DFT results

the reaction Rh(acac)(cod)* → Rh(cyclo[CCH2CH2CHCHCH2CH2CH])(acac)* + H* on Rh(211) precovered with 5.6 Al per nm², 1.78 nm² cell, acac: acetylacetonate, cod: 1,5-cyclooctadiene / rev-vdW-DF2 (remark: this method missed its lab check on clean surfaces' barriers; the clean surface was searched harder than the layer) / transition-state energy relative to that on the clean surface, both referenced to the gas phase 0.69 eV
reaction Ir(MeCp)(chd)* → Ir(cyclo[CH2CHCHCHCHCH])(MeCp)* + H* on Ir(211) precovered with 1.6 (MeCp) per nm², 1.82 nm² cell, chd: 1,3-cyclohexadiene / optB88-vdW//rev-vdW-DF2 (remark: the same calculation in rev-vdW-DF2 missed its lab check on clean surfaces' barriers; the clean surface's value is doubtful; it binds differently on the clean surface) / transition-state energy relative to that on the clean surface, both referenced to the gas phase 1.85 eV